DFT results

We ran r2SCAN on a neutral Yb vacancy in cubic Laves phase YbFe2 (24-atom supercell) and found that its largest host-atom relaxation distance is 0.581 angstrom.
When a neutral Ar interstitial in ScHfSb (P4/nmm) (24-atom cell) is calculated with r2SCAN, the largest host-atom relaxation distance is 0.195 angstrom.
We ran r2SCAN on a neutral P vacancy in hexagonal Ca3As2P (P-62m) (36-atom supercell) and found that its largest host-atom relaxation distance is 0.212 angstrom.
When neutral H in an interstitial position in tetragonal LaInO (P4/nmm) (24-atom supercell) is calculated with r2SCAN, the largest host-atom relaxation distance is 0.265 angstrom.
When a neutral Ti interstitial in TiSi7C8 (Cm) (64-atom cell) is calculated with HSE06, the largest host-atom relaxation distance is 0.322 angstrom.
When neutral He in an interstitial position in trigonal RuTlTeO6 (P312) (27-atom supercell) is calculated with PBEsol, the largest host-atom relaxation distance is 0.074 angstrom.
When a neutral Cu interstitial in ZnIn2GeO6 (R3) (40-atom cell) is calculated with r2SCAN, the largest host-atom relaxation distance is 0.343 angstrom.
We ran r2SCAN on a neutral native Cd interstitial in orthorhombic Cd5ZnSTe5 (Pmm2) (24-atom supercell) and found that its largest host-atom relaxation distance is 0.176 angstrom.
When a neutral native Zr interstitial in triclinic Zr3Ge (P1) (32-atom supercell) is calculated with r2SCAN, the largest host-atom relaxation distance is 1.555 angstrom.
We ran r2SCAN on neutral C in an interstitial position in hexagonal Ni2Cu3Al3 (P-62m) (24-atom supercell) and found that its largest host-atom relaxation distance is 0.118 angstrom.
We ran r2SCAN on neutral H in an interstitial position in orthorhombic Zr3B4 (Immm) (35-atom supercell) and found that its largest host-atom relaxation distance is 0.038 angstrom.
We ran r2SCAN on a neutral native Ba interstitial in tetragonal BaNbAs (P4/nmm) (48-atom supercell) and found that its largest host-atom relaxation distance is 0.302 angstrom.
When a neutral Bi interstitial in Sc2PBi (R3m) (28-atom cell) is calculated with r2SCAN, the largest host-atom relaxation distance is 2.265 angstrom.
When neutral C in an interstitial position in orthorhombic Y3Co2Al9 (Immm) (28-atom supercell) is calculated with r2SCAN, the largest host-atom relaxation distance is 0.644 angstrom.
We ran r2SCAN on a neutral N interstitial in MnIr3 (I4/mmm) (32-atom cell) and found that its largest host-atom relaxation distance is 0.129 angstrom.
When a neutral native Ca interstitial in alpha-CaB2H8 (Fddd) (44-atom supercell) is calculated with r2SCAN, the largest host-atom relaxation distance is 0.288 angstrom.
When a neutral native K interstitial in trigonal K2NaRhH6 (P-3m1) (30-atom supercell) is calculated with r2SCAN, the largest host-atom relaxation distance is 2.116 angstrom.
We ran r2SCAN on neutral F in an interstitial position in trigonal CsGeO6I (P312) (27-atom supercell) and found that its largest host-atom relaxation distance is 0.029 angstrom.
We ran PBEsol on a neutral native Sn interstitial in trigonal CoSn8 (P31m) (27-atom supercell) and found that its largest host-atom relaxation distance is 1.115 angstrom.
We ran r2SCAN on neutral O in an interstitial position in hexagonal ScPt2Sn (P63/mmc) (32-atom supercell) and found that its largest host-atom relaxation distance is 0.228 angstrom.
We ran r²SCAN+D3(BJ) on a neutral Cu interstitial in Hf4TaSe10 (C2/m) (30-atom cell) and found that its largest host-atom relaxation distance is 0.332 angstrom.
We ran r2SCAN on a neutral Ga vacancy in tetragonal TaRh2Ga (P4/mmm) (32-atom supercell) and found that its largest host-atom relaxation distance is 0.096 angstrom.
We ran r2SCAN on neutral O in an interstitial position in hexagonal La2AgSi3 (P-6m2) (24-atom supercell) and found that its largest host-atom relaxation distance is 0.192 angstrom.
We ran r2SCAN on a neutral native Ca interstitial in monoclinic Ca3Mg3In8 (C2/m) (28-atom supercell) and found that its largest host-atom relaxation distance is 1.381 angstrom.
We ran r2SCAN on neutral Li in an interstitial position in monoclinic Sn3Si13 (Cm) (32-atom supercell) and found that its largest host-atom relaxation distance is 0.115 angstrom.
When neutral Cu in an interstitial position in triclinic Sc2Te3 (scandium sesquitelluride) (P-1) (30-atom supercell) is calculated with r2SCAN, the largest host-atom relaxation distance is 0.145 angstrom.
When a neutral native Sb interstitial in tetragonal Pt12AuSb3 (P4/mmm) (32-atom supercell) is calculated with r2SCAN (remark: doubtful: the cell's symmetry or starting geometry may have kept it from a lower structure), the largest host-atom relaxation distance is 1.058 angstrom.
When neutral H in an interstitial position in hexagonal Hf2Zr3Sb3 (P63/mcm) (32-atom supercell) is calculated with r2SCAN, the largest host-atom relaxation distance is 0.209 angstrom.
When neutral O in an interstitial position in triclinic In4As3Sb (P1) (32-atom supercell) is calculated with r2SCAN, the largest host-atom relaxation distance is 0.493 angstrom.
When a neutral native Fr interstitial in cubic Fr2WF6 (Fm-3m) (36-atom supercell) is calculated with r2SCAN, the largest host-atom relaxation distance is 0.134 angstrom.
When neutral Li in an interstitial position in trigonal In3Ga5Se6S2 (P3m1) (48-atom supercell) is calculated with r²SCAN+D3(BJ), the largest host-atom relaxation distance is 0.169 angstrom.
We ran r2SCAN on a neutral Al interstitial in ZrTa3Al2C2 (P3m1) (32-atom cell) and found that its largest host-atom relaxation distance is 0.890 angstrom.